Calculated properties

At the hybrid DFT (HSE06) level, an O vacancy with added 2 H near the interface of amorphous SiO2 on amorphous InGaZnO4 (model 2) (1.2 Å into the amorphous InGaZnO4 from interface 1) (remark: one site in one model; a metastable level; the passivant doesn't stay bonded at the defect; includes a wider rearrangement of the stack; this method missed its lab check) shows a transition level above valence band of amorphous InGaZnO4 (+3/+2) of 1.23 eV.
According to DFT (r2SCAN), an O vacancy near the interface of amorphous Al2O3 on amorphous InGaZnO4 (4.2 Å into the amorphous Al2O3 from interface 2, at a site bonded to 3 Al) (remark: one site in one model; one charge is only metastable; not converged with the cell's size; a lower structure may be missing; the same calculation in HSE06 missed its lab check) has a transition level above valence band of amorphous InGaZnO4 (+2/0) of 3.85 eV.
According to hybrid DFT (HSE06), oxygen vacancy near the a-HfO2/a-InGaZnO4 interface (6.5 Å from interface 2 in a-InGaZnO4, coordinated by 1 Ga, 1 In and 1 Zn) (remark: one site in one model; a metastable level; this method missed its lab check) has a transition level above valence band of amorphous InGaZnO4 (+1/0) of 1.62 eV, a transition level below conduction band of amorphous InGaZnO4 (+1/0) of 1.01 eV, a transition level above valence band of amorphous HfO2 (+1/0) of 1.06 eV and a transition level below conduction band of amorphous HfO2 (+1/0) of 4.50 eV.